First-principles data

r2SCAN+rVV10 predicts that C₆H₆CdINO₃ [P1̄, no. 2] has a minimum hydrogen–oxygen bond distance d_min of 0.97 Å, a minimum hydrogen–carbon bond distance d_min of 1.08 Å, a minimum carbon–oxygen bond distance d_min of 1.25 Å, a minimum nitrogen–carbon bond distance d_min of 1.33 Å, a first-neighbor distance r(C–C) of 1.39 Å and a minimum nitrogen–cadmium bond distance d_min of 2.29 Å.
r²SCAN predicts that Ba₈RhAu₂In [P2/m, no. 10] has a minimum barium–rhodium bond distance d_min of 3.03 Å, a minimum barium–gold bond distance d_min of 3.29 Å and a minimum barium–indium bond distance d_min of 3.43 Å.
r²SCAN gives Ca₂CuIrO₆ [P1̄, no. 2] a minimum copper–oxygen bond distance d_min of 1.90 Å, a minimum iridium–oxygen bond distance d_min of 1.92 Å and a minimum calcium–oxygen bond distance d_min of 2.30 Å.
r2SCAN+rVV10 gives TcSCl₃ [P1, no. 1] a first-neighbor distance r(S–S) of 2.01 Å, a minimum technetium–sulfur bond distance d_min of 2.21 Å and a minimum technetium–chlorine bond distance d_min of 2.26 Å.
r²SCAN predicts that BaPd₄SnAs₂ [P4/mmm, no. 123] has a minimum palladium–arsenic bond distance d_min of 2.55 Å, a minimum palladium–tin bond distance d_min of 2.68 Å and a minimum barium–arsenic bond distance d_min of 3.44 Å.
r2SCAN+rVV10 predicts that La₂PtAs₂ [P6₃/mmc, no. 194] has a minimum platinum–arsenic bond distance d_min of 2.52 Å and a minimum lanthanum–arsenic bond distance d_min of 3.09 Å.
r2SCAN+rVV10 predicts that TeSe2 [R-3m] has a minimum tellurium–selenium bond distance d_min of 2.81 Å.
r²SCAN predicts that Na₃AsSO₃·7H₂O [P2₁, no. 4] has a minimum hydrogen–oxygen bond distance d_min of 0.97 Å, a minimum arsenic–oxygen bond distance d_min of 1.69 Å, a minimum arsenic–sulfur bond distance d_min of 2.14 Å and a minimum sodium–oxygen bond distance d_min of 2.27 Å.
r²SCAN gives Ca₂AgZn₄Si₃ [P4̄m2, no. 115] a minimum zinc–silicon bond distance d_min of 2.39 Å, a minimum silver–zinc bond distance d_min of 2.56 Å and a minimum calcium–silicon bond distance d_min of 3.13 Å.
r²SCAN gives Sc₃Rh₂Al₉ [Immm, no. 71] a minimum rhodium–aluminum bond distance d_min of 2.53 Å, a first-neighbor distance r(Al–Al) of 2.55 Å, a minimum scandium–rhodium bond distance d_min of 2.94 Å and a minimum scandium–aluminum bond distance d_min of 2.98 Å.
r²SCAN gives TlAgHg₂F₈ [Pmmm, no. 47] a minimum thallium–fluorine bond distance d_min of 2.22 Å, a minimum mercury–fluorine bond distance d_min of 2.31 Å and a minimum silver–fluorine bond distance d_min of 2.43 Å.
r²SCAN predicts that LaRhSn [C2/m, no. 12] has a minimum rhodium–tin bond distance d_min of 2.66 Å and a minimum lanthanum–rhodium bond distance d_min of 2.73 Å.